DFT results

[r²SCAN+D4] thiodithiazyl dichloride (space group P21, monoclinic): density = 2.18 g/cm³, energy above competing phases = 303 meV/atom